{"formula": "zinc blende AlN with Mg on 12.5% of the cation sites and Si on 12.5% of the cation sites", "case": "stress-free, one quasi-random Al36Mg6Si6N48 cell", "xc": "DFT-LDA", "remark": "not checked against measurements", "a-axis lattice constant [angstrom]": 4.351}
{"formula": "ZrO₂:Ce (Pca2₁, Ce on 6.25% of cation sites)", "case": "(001) film at +2% biaxial strain, one quasi-random Zr30Ce2O64 cell", "xc": "GGA-PBEsol", "remark": "not checked against measurements", "a-axis lattice constant [angstrom]": 5.379, "lattice parameter b [angstrom]": 5.179, "unit-cell parameter c [angstrom]": 5.036}
{"formula": "wurtzite Al₀.₈₃Sc₀.₁₇N with 4.17% Lu on the cation sublattice", "case": "stress-free, one quasi-random Al38Sc8Lu2N48 cell", "xc": "HSE", "remark": "not checked against measurements", "a-axis lattice constant [angstrom]": 3.207, "unit-cell parameter c [angstrom]": 5.022}
{"formula": "Ga2 Hf1", "sg": "I4₁/amd", "xc": "r²SCAN", "cell parameter a [angstrom]": 4.030, "c-axis length [angstrom]": 25.392, "measured": "a = 4.046, c = 25.446 Å (Ga2 Hf1 type)"}
{"formula": "zinc blende GaN with Hf on 6.25% of the cation sites and compensating vacancies on 2.08% of the cation sites", "case": "stress-free, one quasi-random Ga44Hf3N48 cell", "xc": "r2SCAN+rVV10", "remark": "not checked against measurements", "a-axis lattice constant [angstrom]": 4.519}
{"formula": "zinc- and silicon-codoped wurtzite GaN, with 16.7% and 16.7% of cation sites occupied, respectively", "case": "stress-free, one quasi-random Ga32Zn8Si8N48 cell", "xc": "r2SCAN+rVV10", "remark": "not checked against measurements", "a-axis lattice constant [angstrom]": 3.148, "unit-cell parameter c [angstrom]": 5.127}
{"formula": "Ca-doped rocksalt ZnO with 4.17% of the cation sites substituted", "case": "stress-free, one quasi-random Zn46Ca2O48 cell", "xc": "r²SCAN", "remark": "not checked against measurements", "a-axis lattice constant [angstrom]": 4.289}
{"formula": "HfO₂:Ce (Pca2₁, Ce on 9.38% of cation sites)", "case": "stress-free, one quasi-random Hf29Ce3O64 cell", "xc": "DFT-LDA", "a-axis lattice constant [angstrom]": 5.208, "lattice parameter b [angstrom]": 5.019, "unit-cell parameter c [angstrom]": 5.045}
{"formula": "Al1 C3 Nb4", "sg": "P6₃/mmc", "xc": "r²SCAN", "cell parameter a [angstrom]": 3.142, "c-axis length [angstrom]": 24.284, "measured": "a = 3.13, c = 24.12 Å"}
{"formula": "Mg1 Zr2", "sg": "R-3m", "xc": "r²SCAN", "a-axis length of the hexagonal cell [angstrom]": 3.236, "hexagonal lattice constant c [angstrom]": 23.329}
{"formula": "wurtzite AlN with 33.3% In on the cation sublattice", "case": "(0001) film at -3% biaxial strain, one quasi-random Al32In16N48 cell", "xc": "GGA-PBEsol", "remark": "not checked against measurements", "a-axis lattice constant [angstrom]": 3.149, "unit-cell parameter c [angstrom]": 5.334}
{"formula": "wurtzite Al0.67Sc0.33N with B on 16.7% of the cation sites", "case": "(0001) film at +1% biaxial strain, one quasi-random Al24Sc16B8N48 cell", "xc": "GGA-PBEsol", "remark": "not checked against measurements", "a-axis lattice constant [angstrom]": 3.255, "unit-cell parameter c [angstrom]": 4.783}
{"formula": "wurtzite Al₀.₆₇Sc₀.₃₃N with 8.33% Y on the cation sublattice", "case": "stress-free, one quasi-random Al28Sc16Y4N48 cell", "xc": "DFT-LDA", "remark": "not checked against measurements", "a-axis lattice constant [angstrom]": 3.310, "unit-cell parameter c [angstrom]": 4.934}
{"formula": "polar orthorhombic (Pca21) Hf0.5Zr0.5O2 with Ga on 6.25% of the cation sites and compensating vacancies on 1.56% of the O sites", "case": "(001) film at +1% biaxial strain, one quasi-random Hf15Zr15Ga2O63 cell", "xc": "GGA-PBEsol", "remark": "not checked against measurements", "a-axis lattice constant [angstrom]": 5.288, "lattice parameter b [angstrom]": 5.073, "unit-cell parameter c [angstrom]": 5.024}
{"formula": "rutile TiO₂ with 2 Ti replaced by La and 1 oxygen vacancy in a supercell of 8 formula units", "case": "lowest arrangement found, (110) film at 0% biaxial strain, space group P1, the ideal rutile cell's axes a ≤ b", "xc": "DFT-LDA", "remark": "not checked against measurements; the rutile cell is partly reconstructed; for one orientation of the dopants", "a-axis lattice constant [angstrom]": 4.974, "b [angstrom]": 5.042, "c-axis length [angstrom]": 3.060, "volume per formula unit [Å^3]": 37.31, "max(abs(α − 90°), abs(β − 90°), abs(γ − 90°)) [degrees]": 12.3}
{"formula": "orthorhombic Pca2_1 ZrO₂ with Al and Ce on 6.25% and 3.12% of the cation sites and compensating V_O on 1.56% of the O sites", "case": "stress-free, one quasi-random Zr29Al2CeO63 cell", "xc": "DFT-LDA", "remark": "not checked against measurements", "a-axis lattice constant [angstrom]": 5.201, "lattice parameter b [angstrom]": 5.013, "unit-cell parameter c [angstrom]": 5.021}